1. Al$_{3}$NP$_{2}$ (space group P3m1), +1.6% biaxial strain in the (11-20) plane: r2SCAN meta-GGA energy relative to the unstrained cell 5.737 meV/atom, mean in-plane stress, positive in tension 3.308 GPa
2. antifluorite Na$_{2}$Se (space group Fm$\bar{3}$m), +3% biaxial strain in the (001) plane, other dimensions held: SevenNet-0 (machine-learned potential) energy relative to the unstrained cell 7.938 meV/atom, mean in-plane stress, positive in tension 1.457 GPa
3. 2H-SiC, +1% biaxial strain in the (0001) plane: EDIP (force field) energy relative to the unstrained cell 3.253 meV/atom, mean in-plane stress, positive in tension 4.960 GPa
4. fluorite CaF$_{2}$, +1.5% uniaxial strain along [001]: r2SCAN meta-GGA energy relative to the unstrained cell 0.702 meV/atom, uniaxial stress, positive in tension 2.232 GPa